Simulation summary

Q: What does optPBE-vdW give for LiLa2SbO6 in P21/c?
A: The calculated energy gap is 4.33 eV.

Task: estimate the HSE06+D3(BJ) result for a sheet of Ni5SiSe2 in I4/mmm (3 layers).
Answer: calculated energy gap 0.00 eV